{"compound": "Ti2NbTa2C5", "space_group": "R3m", "system": "under uniaxial strain of -2% in the [1-100] direction", "method": "DFT-PBEsol", "average transverse strain [%]": 0.476}